Simulation summary

At the DFT (r2SCAN) level, Zn2SnSiAs4 in I-4 (remark: without LO-TO splitting) shows a highest optical phonon frequency at Γ of 376 cm^-1. According to r²SCAN+rVV10, BaSn3Te4 in Cmmm (remark: has imaginary modes; without LO-TO splitting) has a highest optical phonon frequency at Γ of 123 cm^-1.